Computed values

Sc replacing Hf (Sc_Hf) in tetragonal HfRhPtAl [I-4m2] (site fraction 1/8) was studied in r2SCAN-L, where its substitution energy equals -0.37 eV.

hexagonal YGa2 [P6/mmm] was studied in AM05, where its density of states within about 0.4 eV of the Fermi level equals 0.427 states/eV per atom.

The (100) surface of Fe2Pd8Au [C2/m] (13.2 Å film) was studied in DFT (PBEsol) (remark: doubtful), where its spin polarisation near the Fermi level equals -37.02 %.

Within WC, CdIn2SiAs4 [I-42m] is found to have an energy of formation of -0.14 eV per atom.

The (101) surface of tetragonal Co2Pt3Cu [P4/mmm] (10.4 Å thick film) was studied in HSE12, where its work function equals 4.52 eV.

cubic MgRhCuSn [F-43m] was studied in r2SCAN meta-GGA, where its lattice constant a equals 6.308 Å.

Within HSE06 hybrid DFT, the (100) surface of tetragonal VHfTaC3 [I4mm] (9.4 Å thick film) is found to have a density of states within about 0.2 eV of the Fermi level of 0.254 states/eV per atom.

Pb5S3Se2 [C2/m] was studied in DFT-LDA (remark: doubtful: the gap is so narrow that the bands may be inverted), where its mean electron mass equals 0.12 electron masses.

Br replacing S (Br_S) (site 2 of 4) in hexagonal Nb2MoVS8 [P-6m2] (site fraction 1/24) was studied in rVV10, where its density of states within about 0.4 eV of the Fermi level equals 0.579 states/eV per atom, its spin polarisation near the Fermi level equals -7.00 %, its net spin moment of the cell equals 3.23 μB and its largest spin moment on one atom equals 0.873 μB.

Within HSE06 hybrid DFT, the (110) surface of orthorhombic K3NbO2S2 [Fmm2] (17.2 Å thick film) is found to have a mean distance to the nearest neighbour of 2.280 Å, a distance between the film's outermost nuclei of 16.23 Å and a shortest distance between two atoms of 1.778 Å.

S replacing O (S_O) (4-fold site) in rhombohedral NaBiZr2O6 [R3] (site fraction 1/18) was studied in DFT-LDA (remark: doubtful: it includes the strain energy of another functional's geometry), where its substitution energy equals 3.27 eV.

Within r2SCAN+rVV10, tetragonal Sc4Ru3Fe [I4/mmm] is found to have a calculated band gap of 0.00 eV.

The (10-10) surface of hexagonal Sc3MnAl3Si2 [P-62m] (17.1 Å thick film) was studied in DFT (PBEsol) (remark: not the ground state), where its density of states within about 0.2 eV of the Fermi level equals 0.644 states/eV per atom, its spin polarisation near the Fermi level equals -43.43 % and its largest spin moment on one atom equals 1.663 μB.

Within MACE-MPA-0 (machine-learned potential), Cd3Zn2HgO6 [C2/m] is found to have a highest zone-centre vibration of the computed cell of 449.0 cm⁻¹.

The (11-20) surface of rhombohedral Mg2YCu2Ge2 [R-3m] (10.5 Å thick film) was studied in r2SCAN meta-GGA, where its work function equals 4.00 eV.

The (11-20) surface of InAl2PSb2 [P3m1] (4.3 Å film) was studied in HISS, where its calculated smallest direct gap equals 2.515 eV.

Within HSE06+D3(BJ), a freestanding sheet of monoclinic NbSn3S8 [C2/m] (layer count 1) is found to have a calculated band gap of 0.00 eV.

Neutral interstitial H (H_i) in hexagonal ZrTa2AlC2 [P63/mmc] (48-site supercell, all Δμ = 0 relative to the elemental phases) was studied in DFT-LDA (remark: doubtful: it includes the strain energy of another functional's geometry), where its defect formation energy equals -0.09 eV.

Si replacing Ge (Si_Ge) (12-fold site) in rhombohedral Ta8Ge5 [R-3m] (site fraction 1/10) was studied in r2SCAN meta-GGA, where its lattice constant a equals 5.585 Å, its lattice constant c equals 25.79 Å, its mean distance from the doped site to its 12 nearest neighbours equals 2.757 Å and its change in volume per atom equals -0.533 %.

Within TM, a sheet of Pt3PdSe8 [R-3m] (2 layers) is found to have a calculated smallest direct gap of 0.759 eV.

Within DFT (PBEsol), Ti replacing Nb (Ti_Nb) in cubic NbNi2 [Fd-3m] (site fraction 1/8) is found to have a lattice constant a of 6.692 Å, a mean distance from the doped site to its 16 nearest neighbours of 2.795 Å and a change in volume per atom of -0.426 %.

Within DFT (PBEsol), Mn replacing Zn (Mn_Zn) in ZnGeO3 ilmenite (site fraction 1/8) is found to have a calculated gap between filled and empty levels of 0.292 eV.

Within r2SCAN meta-GGA, Mo substituting for Cr in SrMnCr2O8 [P-3] (1 in 6) (remark: not the ground state) is found to have a lattice constant a of 5.499 Å, a lattice constant c of 6.829 Å, a mean distance from the doped site to its 4 nearest neighbours of 1.768 Å and a change in volume per atom of 1.660 %.

Within HSE06 hybrid DFT, the (010) surface of TiCu3O4 [Cm] (7.3 Å film) is found to have a density of states within about 0.2 eV of the Fermi level of 0.261 states/eV per atom.

tetragonal Sc2GeO5 [I41/amd] was studied in DFT (PBEsol), where its elastic Debye temperature equals 632.7 K.

Within r2SCAN meta-GGA, the (100) surface of tetragonal BaAu2ZnIn [I-4m2] (9.0 Å thick film) is found to have a surface energy of 0.73 J/m².

Within rev-vdW-DF2, Ge replacing B (Ge_B) in rhombohedral Sr3B2O6 [R-3c] (site fraction 1/8) is found to have a calculated widest gap near the Fermi level of 2.294 eV and a calculated gap between filled and empty levels of 0.629 eV.

S replacing P (S_P) in tetragonal SmRu2P2 [I4/mmm] (25% S doping) was studied in DFT (PBEsol), where its density of states within about 0.4 eV of the Fermi level equals 1.784 states/eV per atom, its spin polarisation near the Fermi level equals 77.72 %, its net spin moment of the cell equals 11.67 μB and its largest spin moment on one atom equals 5.633 μB.

A film, in (111) orientation, of ordered W0.5Mo0.5 (approx. thickness 7 Å, Ru instead of the outermost W) was studied in DFT (PBEsol), where its density of states within about 0.2 eV of the Fermi level equals 1.285 states/eV per atom.

Within HSE06 hybrid DFT, the (110) surface of cubic MnFe2Ge [Fm-3m] (7.9 Å thick film) is found to have a calculated band gap of 0.00 eV.

Within r2SCAN meta-GGA, the (0001) surface of hexagonal RhZn2Ga [P63/mmc] (4.0 Å thick film) (remark: doubtful) is found to have a density of states within about 0.2 eV of the Fermi level of 0.527 states/eV per atom.

Within DFT (PBEsol), ZnInGa [C2/m] is found to have a bulk modulus of 57 GPa.